Computed values

Cs2AlH4F (P4/mmm)
functional: RS-DDH
theoretical band gap: 4.1 eV

ordered Ca₀.₅Sr₀.₅O₂ (C2/m, no. 12), under 12 GPa
functional: M11
theoretical band gap: 10.0 eV

RhNi₇ (Fm3̄m, no. 225)
functional: DFT-HSE06
theoretical band gap: 0.0 eV

Pd₃SeS₅ (R3, no. 146)
functional: optB88-vdW
theoretical band gap: 0.0 eV

Pb₅Mg₂Se₂Te₅ (R3m, no. 160), (0001) biaxial strain, ε = +1.5%
functional: DFT-PBEsol
theoretical band gap: 0.4 eV

Rb₂CuBr₇ (I4/mmm, no. 139)
functional: M06-SX
theoretical band gap: 1.7 eV

NaAgMnTe₂ (Cm, no. 8), under 0.5 GPa
functional: PBEsol+DMFT
theoretical band gap: 1.6 eV

Au2Ag6P (Immm)
functional: WC
theoretical band gap: 0.0 eV

WFe₃Si₂ (P4/mmm, no. 123), under 3 GPa
functional: r2SCAN+rVV10
theoretical band gap: 0.0 eV

SrBi₂O₄ (C2/m, no. 12), (100) biaxial strain, ε = -1%
functional: HSE06+D3
theoretical band gap: 4.0 eV

Ti3Ag3Au (Cmmm), -1.6% biaxial strain in the (010) plane
functional: DFT-r2SCAN
theoretical band gap: 0.0 eV

TaHf₇N₄ (P3m1, no. 156)
functional: DFT-r2SCAN
theoretical band gap: 0.0 eV

SnTeS₄ (P1̄, no. 2), (100) biaxial strain, ε∥ = +1%, ε⊥ = 0
functional: GW (G0W0 from r2SCAN)
theoretical band gap: 1.6 eV

RuNb₃C₂N₂ (P3m1, no. 156)
functional: DFT-r2SCAN
theoretical band gap: 0.0 eV

Ba₃ZnAlSn₂ (Imm2, no. 44)
functional: DFT-PBEsol
theoretical band gap: 0.0 eV

Zr₃S₃Se₂Te (Cm, no. 8), (001) biaxial strain, ε∥ = -4.5%, ε⊥ = 0
functional: HSE06+D3(BJ)
theoretical band gap: 0.0 eV

Pb3P2Se6 (P-3)
functional: DFT-HSE06
theoretical band gap: 1.3 eV

RbLiPtF₆ (P312, no. 149)
functional: r2SCANh
theoretical band gap: 4.5 eV

InGa2NAsP (Pm)
functional: DFT-r2SCAN
theoretical band gap: 0.0 eV

ordered Sn₃Te₀.₅Se₀.₅ (Pmm2, no. 25)
functional: DFT-HSE06
theoretical band gap: 0.0 eV

CsRb2ReO4 (I-4), -2.4% uniaxial strain along [110]
functional: DFT-PBEsol
theoretical band gap: 1.9 eV

BaSrIn₄O₈ (Pm, no. 6), under 12 GPa
functional: GLLB-SC
theoretical band gap: 4.6 eV

HfO₃ (Cmcm, no. 63), (010) biaxial strain, ε = -1%
functional: HSE06+D3(BJ)
theoretical band gap: 5.2 eV

SrCo2O3 (Cmmm)
functional: DFT-HSE06
remark: doubtful
theoretical band gap: 1.9 eV